Computed values

Within r2SCAN-L, RbTe [P-62m, No. 189] is found to have a computed max. energy gap near E<sub>F</sub> of 0.710 eV and a computed energy separation between the highest filled and lowest empty states of 0.710 eV.